1. 4-atom niobium cluster adsorbed on the α-cristobalite SiO2(101) surface bearing 2.4 trimethylsiloxy and 2.4 OH groups per nm², before reaction with the surface: PBEsol (remark: the same calculation in r2SCAN+rVV10 missed its lab check; may include a change of the surface itself; an atom lies within the surface; the two forms lie at unlike depths, so it's no preference of shape; rests on an intact structure that is metastable against reacting with the surface) energy of the heaped or upright form less the flat-lying form 0.02 eV